Computed values

Compound & Symmetry & Functional & ε∞ & Lowest optical phonon frequency at Γ [cm⁻¹] & Highest zone-centre phonon wavenumber with the longitudinal-optical (LO) correction [cm⁻¹] & Average frequency of the IR-active modes [cm⁻¹] & lab value \\
\hline
SiC & P6cc & DFT (r2SCAN) & 5.74 & 223 & 1025 & 765 & SiC (3C, F-43m): electronic permittivity 6.38 (infrared transmission) \\